r2SCAN gives Ge₃SeS₂ [Cmc2₁] a static relative permittivity of 14.0.

r2SCAN+rVV10 predicts that PbZrF6 [P2/c] has a static relative permittivity of 17.6.

HSE06 predicts that NaIn(CO₃)₂ [C2/c] has a static relative permittivity of 7.8.

r2SCAN gives Pb4B5P5O24 [R3] a static relative permittivity of 6.2.